{"compound": "AuCuV2Te4", "space_group": "P-6m2", "method": "AM05", "total magnetic moment per atom [μB per atom]": 0.52}
{"compound": "MgSnAs2", "space_group": "R3m", "system": "+1.5% [11-20] uniaxial strain", "method": "DFT-PBEsol", "volume [Å^3/atom]": 27.7}
{"compound": "Si3Ge2Sn", "space_group": "Imm2", "system": "+0.5% biaxial strain in the (001) plane", "method": "HSE06@PBE", "calculated smallest direct gap [eV]": 0.764}
{"compound": "ordered In0.5Ga0.5N", "space_group": "Cm", "system": "+0.5% [001] uniaxial strain", "method": "DFT-PBEsol", "cell length a [Å]": 12.35, "b-axis length [Å]": 3.340, "c-axis length [Å]": 8.051, "density ρ [g/cm3]": 6.607, "mean nearest-neighbor separation [Å]": 2.011, "distance from gallium to the closest atom in its first coordination shell [Å]": 1.915}
{"compound": "SnTe", "space_group": "Fm-3m", "system": "lattice parameters set to GeTe values", "method": "DFT-PBEsol", "remark": "doubtful", "near-Fermi-level density of states (DOS, window half-width ≈ 0.2 eV) [states/eV per atom]": 0.109}
{"compound": "PbIn4Te7", "space_group": "P-3m1", "method": "DFT (LDA)", "calculated band gap [eV]": 0.00}
{"compound": "CdSnO3", "space_group": "C2/m", "system": "-2.4% uniaxial strain along [010]", "method": "DFT (r2SCAN)", "volume [Å^3/atom]": 13.6}
{"compound": "Y3Sc2AlN6", "space_group": "Cm", "system": "(100) in-plane biaxial strain of +1.6%", "method": "MACE-MPA-0 (machine-learned potential)", "volume [Å^3/atom]": 13.1}